Simulation summary

* CdBeTe2 [Cc]: r2SCAN+rVV10 shear modulus 24 GPa, Young's modulus 62 GPa
* BeAlVO4 [Pnma]: DFT (r2SCAN) density 4.07 g/cm³, energy above competing phases 12 meV/atom, cohesive energy 6.32 eV/atom
* Hf2S(10-10) [P63/mmc]: r2SCAN+rVV10 surface energy 1.45 J/m2
* layered perovskite La2Ti2O7 [P21]: DFT (r2SCAN) calculated band gap 3.31 eV; vs observed: band gap = 3.8 eV (monoclinic perovskite)